Calculated properties

An O atom (bonded to 3 In and 1 Ga; 3.19 Å from the defect) at interstitial H (charge -1; as a hydroxyl; nearest metals In at 2.5 Å, Zn at 2.6 Å, In at 2.8 Å, Zn at 2.8 Å and Zn at 2.8 Å) in low-density a-InGaZnO4 (ρ = 4.75 g/cm³) was studied in HSE06 on r2SCAN geometries (remark: such values missed their lab check; a learned potential made the glass; metals trap two of the electrons, and in HSE06 such forms are almost never as stable as charge +1; includes a lasting rearrangement of the glass), where its ¹⁷O quadrupolar coupling constant C_Q equals -3.14 MHz.